First-principles data

rev-vdW-DF2 predicts that the reaction CuI* + H* → Cu* + HI* on Al-terminated θ-CuAl2(001) (remark: this method puts whole depositions too far uphill; the surface itself rearranges) has a reaction energy relative to isolated adsorbed species, without coadsorbate interactions of 1.69 eV.